Ge1 N2 O1 Ti1 (space group Cc, monoclinic), (010) face, thickness t = 6.0 Å
functional: HISS
electron affinity χ: 2.8 eV

Cd1 Cl6 Rb2 Sn1 (space group R3̄, rhombohedral), (101̄0) face, thickness t = 8.7 Å
functional: LDA
electron affinity χ: 3.8 eV

Ca1 Cl6 Cs1 Sb1 (space group P312, trigonal), (112̄0) face, thickness t = 14.0 Å
functional: PBEsol
electron affinity χ: 3.4 eV

calcium wolframate (space group I4₁/amd, tetragonal), (100) face, thickness t = 3.7 Å
functional: HSE06
electron affinity χ: 2.4 eV